With DFT (r2SCAN), we obtain for monoclinic NaTlRaO3 [C2/c, #15] a number of 6s electrons per thallium atom in filled states of 0.9, an occupied Tl 6s band center relative to the valence band maximum of -5.01 eV, a number of 6p electrons per thallium atom in filled states of 0.9, an occupied Tl 6p band center relative to the valence band maximum of -2.41 eV, a number of 2p electrons per oxygen atom in filled states of 5.1 and an occupied O 2p band center relative to the valence band maximum of -1.31 eV.
Calculations on trigonal Sr3CeFe2O9 [P-3m1, #164] with r2SCAN+U yield a number of 5d electrons per cerium atom in filled states of 1.6, an occupied Ce 5d band center relative to the Fermi level of -3.50 eV, a number of 4f electrons per cerium atom in filled states of 0.9, an occupied Ce 4f band center relative to the Fermi level of -2.11 eV, a number of 3d electrons per iron atom in filled states of 5.6 and an occupied Fe 3d band center relative to the Fermi level of -6.08 eV.
With DFT (r2SCAN), we obtain for monoclinic La6Cu2C [P21/c, #14] a number of 5d electrons per lanthanum atom in filled states of 2.2, an occupied La 5d band center relative to the Fermi level of -1.36 eV, a number of 4f electrons per lanthanum atom in filled states of 0.1, an occupied La 4f band center relative to the Fermi level of -1.30 eV, a number of 3d electrons per copper atom in filled states of 9.6 and an occupied Cu 3d band center relative to the Fermi level of -3.19 eV.
Calculations on Zr3Sn [Pm-3m] with DFT (r2SCAN) yield a number of 4d electrons per zirconium atom in filled states of 3.1, an occupied Zr 4d band center relative to the Fermi level of -1.63 eV, a number of 5s electrons per tin atom in filled states of 1.3, an occupied Sn 5s band center relative to the Fermi level of -8.23 eV, a number of 5p electrons per tin atom in filled states of 3.1 and an occupied Sn 5p band center relative to the Fermi level of -3.06 eV.
With DFT (r2SCAN), we obtain for Ba2ZnIn3Ga4 [P-4m2] a number of 5p electrons per barium atom in filled states of 5.9, an occupied Ba 5p band center relative to the Fermi level of -13.79 eV, a number of 3d electrons per zinc atom in filled states of 10, an occupied Zn 3d band center relative to the Fermi level of -7.27 eV, a number of 5s electrons per indium atom in filled states of 1.1 and an occupied In 5s band center relative to the Fermi level of -5.93 eV.
Calculations on tetragonal La7Co4InGe12 [P4/m, #83] with DFT (r2SCAN) yield a number of 4p electrons per germanium atom in filled states of 2.7 and an occupied Ge 4p band center relative to the Fermi level of -2.65 eV.
With DFT (r2SCAN), we obtain for tetragonal Ta2MoPd [P4/mmm, #123] a number of 5d electrons per tantalum atom in filled states of 3.8, an occupied Ta 5d band center relative to the Fermi level of -2.70 eV, a number of 4d electrons per molybdenum atom in filled states of 5.4, an occupied Mo 4d band center relative to the Fermi level of -2.54 eV, a number of 4d electrons per palladium atom in filled states of 9.1 and an occupied Pd 4d band center relative to the Fermi level of -4.10 eV.
With DFT (r2SCAN), we obtain for orthorhombic La2Ni2In [Pbam, #55] a number of 5s electrons per indium atom in filled states of 1.2, an occupied In 5s band center relative to the Fermi level of -5.49 eV, a number of 5p electrons per indium atom in filled states of 2.1 and an occupied In 5p band center relative to the Fermi level of -1.75 eV.
With r2SCAN+rVV10, we obtain for monoclinic RbFeNbTe3 [P21/m, #11] a number of 4p electrons per rubidium atom in filled states of 6.0, an occupied Rb 4p band center relative to the Fermi level of -12.36 eV, a number of 3d electrons per iron atom in filled states of 6.7, an occupied Fe 3d band center relative to the Fermi level of -3.02 eV, a number of 4d electrons per niobium atom in filled states of 4.3 and an occupied Nb 4d band center relative to the Fermi level of -2.73 eV.
With r2SCAN+rVV10, we obtain for orthorhombic TlNCl [Immm, #71] a number of 6s electrons per thallium atom in filled states of 1.9, an occupied Tl 6s band center relative to the valence band maximum of -3.06 eV, a number of 6p electrons per thallium atom in filled states of 0.6, an occupied Tl 6p band center relative to the valence band maximum of -1.97 eV, a number of 2p electrons per nitrogen atom in filled states of 3.0 and an occupied N 2p band center relative to the valence band maximum of -6.16 eV.
With r2SCAN+rVV10, we obtain for CsMg4BiSb2 [P4/mmm] a number of 5s electrons per antimony atom in filled states of 1.8, an occupied Sb 5s band center relative to the valence band maximum of -8.47 eV, a number of 5p electrons per antimony atom in filled states of 4.8 and an occupied Sb 5p band center relative to the valence band maximum of -1.39 eV.
With DFT (r2SCAN), we obtain for Ti2Mo2C3 [C2/m] a number of 3d electrons per titanium atom in filled states of 2.8, an occupied Ti 3d band center relative to the Fermi level of -3.19 eV, a number of 4d electrons per molybdenum atom in filled states of 5.0, an occupied Mo 4d band center relative to the Fermi level of -3.42 eV, a number of 2p electrons per carbon atom in filled states of 3.2 and an occupied C 2p band center relative to the Fermi level of -4.37 eV.
Calculations on monoclinic Am(IO3)3 [P21/c, #14] with DFT (r2SCAN) yield a number of 6d electrons per americium atom in filled states of 1.1, an occupied Am 6d band center relative to the valence band maximum of -4.87 eV, a number of 5f electrons per americium atom in filled states of 6.1, an occupied Am 5f band center relative to the valence band maximum of -0.49 eV, a number of 5p electrons per iodine atom in filled states of 2.1 and an occupied I 5p band center relative to the valence band maximum of -6.53 eV.
Calculations on V2Zn [Fmmm] with DFT (r2SCAN) yield a number of 3d electrons per vanadium atom in filled states of 4.1, an occupied V 3d band center relative to the Fermi level of -1.56 eV, a number of 3d electrons per zinc atom in filled states of 9.9 and an occupied Zn 3d band center relative to the Fermi level of -7.49 eV.
Calculations on monoclinic Hf2GaAl6 [C2/m, #12] with DFT (r2SCAN) yield a number of 5d electrons per hafnium atom in filled states of 3.4, an occupied Hf 5d band center relative to the Fermi level of -2.27 eV, a number of 4s electrons per gallium atom in filled states of 1.1, an occupied Ga 4s band center relative to the Fermi level of -6.47 eV, a number of 4p electrons per gallium atom in filled states of 2.1 and an occupied Ga 4p band center relative to the Fermi level of -3.67 eV.
Calculations on tetragonal SrPtGa3 [I4mm, #107] with DFT (r2SCAN) yield a number of 5d electrons per platinum atom in filled states of 9.1, an occupied Pt 5d band center relative to the Fermi level of -3.52 eV, a number of 4s electrons per gallium atom in filled states of 1.2, an occupied Ga 4s band center relative to the Fermi level of -6.33 eV, a number of 4p electrons per gallium atom in filled states of 2.2 and an occupied Ga 4p band center relative to the Fermi level of -3.13 eV.
With DFT (r2SCAN), we obtain for rhombohedral EuNb2V2O11 [R-3m, #166] a number of 5d electrons per europium atom in filled states of 0.8, an occupied Eu 5d band center relative to the Fermi level of -5.36 eV, a number of 4f electrons per europium atom in filled states of 6.6, an occupied Eu 4f band center relative to the Fermi level of -0.37 eV, a number of 4d electrons per niobium atom in filled states of 2.5 and an occupied Nb 4d band center relative to the Fermi level of -6.55 eV.
With r2SCAN+rVV10, we obtain for monoclinic Cs3Rb2KI6 [C2/m, #12] a number of 5p electrons per cesium atom in filled states of 6.0, an occupied Cs 5p band center relative to the valence band maximum of -6.89 eV, a number of 4p electrons per rubidium atom in filled states of 6.0, an occupied Rb 4p band center relative to the valence band maximum of -9.34 eV, a number of 3p electrons per potassium atom in filled states of 6.0 and an occupied K 3p band center relative to the valence band maximum of -12.28 eV.
With DFT (r2SCAN), we obtain for orthorhombic La9B3C6Br5 [Pmmn, #59] a number of 5d electrons per lanthanum atom in filled states of 1.9, an occupied La 5d band center relative to the Fermi level of -3.20 eV, a number of 4f electrons per lanthanum atom in filled states of 0.2, an occupied La 4f band center relative to the Fermi level of -2.88 eV, a number of 2p electrons per boron atom in filled states of 2.2 and a number of 2p electrons per carbon atom in filled states of 3.1.
Calculations on trigonal TlGd(SeO4)2 [P-3m1, #164] with DFT (r2SCAN) yield a number of 4f electrons per gadolinium atom in filled states of 7.1, an occupied Gd 4f band center relative to the valence band maximum of -2.18 eV, a number of 4p electrons per selenium atom in filled states of 1.4, an occupied Se 4p band center relative to the valence band maximum of -5.14 eV, a number of 2p electrons per oxygen atom in filled states of 4.8 and an occupied O 2p band center relative to the valence band maximum of -1.93 eV.
Calculations on orthorhombic CuPt3O6 [Cmmm, #65] with r2SCAN+U yield a number of 3d electrons per copper atom in filled states of 9.3, an occupied Cu 3d band center relative to the Fermi level of -4.00 eV, a number of 5d electrons per platinum atom in filled states of 7.8, an occupied Pt 5d band center relative to the Fermi level of -4.07 eV, a number of 2p electrons per oxygen atom in filled states of 4.9 and an occupied O 2p band center relative to the Fermi level of -5.24 eV.
With r2SCAN+rVV10, we obtain for triclinic C24H24N2O12 [P-1, #2] a number of 2p electrons per carbon atom in filled states of 2.5, an occupied C 2p band center relative to the valence band maximum of -5.70 eV, a number of 1s electrons per hydrogen atom in filled states of 0.5, an occupied H 1s band center relative to the valence band maximum of -7.31 eV, a number of 2p electrons per oxygen atom in filled states of 4.8 and an occupied O 2p band center relative to the valence band maximum of -4.66 eV.
With DFT (r2SCAN), we obtain for monoclinic V4Cr2Si3C3 [C2/c, #15] a number of 2p electrons per carbon atom in filled states of 3.2 and an occupied C 2p band center relative to the Fermi level of -4.83 eV.
Calculations on tetragonal Np2Rh2In [P4/mbm, #127] with DFT (r2SCAN) yield a number of 5s electrons per indium atom in filled states of 1.1, an occupied In 5s band center relative to the Fermi level of -5.80 eV, a number of 5p electrons per indium atom in filled states of 1.8 and an occupied In 5p band center relative to the Fermi level of -2.40 eV.
With r2SCAN+rVV10, we obtain for monoclinic La4GaTeSe2 [P2/m, #10] a number of 4p electrons per gallium atom in filled states of 2.2, an occupied Ga 4p band center relative to the Fermi level of -0.82 eV, a number of 5s electrons per tellurium atom in filled states of 1.5, an occupied Te 5s band center relative to the Fermi level of -11.99 eV, a number of 5p electrons per tellurium atom in filled states of 4.3 and an occupied Te 5p band center relative to the Fermi level of -3.71 eV.
With DFT (r2SCAN), we obtain for monoclinic V2Se3 [P21/m, #11] a number of 3d electrons per vanadium atom in filled states of 3.7, an occupied V 3d band center relative to the Fermi level of -2.15 eV, a number of 4p electrons per selenium atom in filled states of 4.6 and an occupied Se 4p band center relative to the Fermi level of -3.57 eV.
Calculations on tetragonal Ca2Rh3ZnAs4 [P-4m2, #115] with DFT (r2SCAN) yield a number of 4d electrons per rhodium atom in filled states of 8.5, an occupied Rh 4d band center relative to the Fermi level of -2.72 eV, a number of 3d electrons per zinc atom in filled states of 10, an occupied Zn 3d band center relative to the Fermi level of -7.80 eV, a number of 4s electrons per arsenic atom in filled states of 1.7 and an occupied As 4s band center relative to the Fermi level of -11.77 eV.
With DFT (r2SCAN), we obtain for triclinic AcPd4H6 [P1, #1] a number of 6d electrons per actinium atom in filled states of 1.9, an occupied Ac 6d band center relative to the Fermi level of -3.56 eV, a number of 5f electrons per actinium atom in filled states of 0.4, an occupied Ac 5f band center relative to the Fermi level of -3.74 eV, a number of 4d electrons per palladium atom in filled states of 9.3 and an occupied Pd 4d band center relative to the Fermi level of -3.10 eV.
Calculations on orthorhombic SrPt5Au7 [Imm2, #44] with DFT (r2SCAN) yield a number of 5d electrons per platinum atom in filled states of 9.1, an occupied Pt 5d band center relative to the Fermi level of -2.92 eV, a number of 5d electrons per gold atom in filled states of 9.7 and an occupied Au 5d band center relative to the Fermi level of -4.09 eV.
With DFT (r2SCAN), we obtain for tetragonal Ni3RuGa4 [P4/mmm, #123] a number of 4p electrons per gallium atom in filled states of 2.3 and an occupied Ga 4p band center relative to the Fermi level of -4.69 eV.
Calculations on La2Pt3AgZn4 [P-4m2] with DFT (r2SCAN) yield a number of 5d electrons per lanthanum atom in filled states of 2.3, an occupied La 5d band center relative to the Fermi level of -2.75 eV, a number of 4f electrons per lanthanum atom in filled states of 0.2, an occupied La 4f band center relative to the Fermi level of -2.14 eV, a number of 5d electrons per platinum atom in filled states of 9.2 and an occupied Pt 5d band center relative to the Fermi level of -3.31 eV.
With DFT (r2SCAN), we obtain for Fe2VSe4 [C2/m] a number of 3d electrons per iron atom in filled states of 6.4, an occupied Fe 3d band center relative to the Fermi level of -3.77 eV, a number of 3d electrons per vanadium atom in filled states of 3.8, an occupied V 3d band center relative to the Fermi level of -1.89 eV, a number of 4p electrons per selenium atom in filled states of 4.6 and an occupied Se 4p band center relative to the Fermi level of -3.48 eV.